With DFT (LDA), we obtain for InAuSb2 in R3m a density of electronic states g(E) within roughly 0.2 eV on either side of the Fermi level of 0.659 states/eV per atom and an average Fermi velocity of 5.739 10⁵ m/s.
With DFT-r2SCAN, we obtain for intermetallic PdNi2 in Immm a density of electronic states g(E) within roughly 0.2 eV on either side of the Fermi level of 1.236 states/eV per atom, an average Fermi velocity of 3.015 10⁵ m/s, an electron spin polarization in an energy window around EF of -77.98 % and a highest spin magnetic moment among all atomic sites of 0.913 μB.